compound  space group  functional  mean plasma frequency [eV]
tetragonal Nb₅Se₂  I4/mmm, tetragonal  r2SCAN, from the Fermi surface  4.05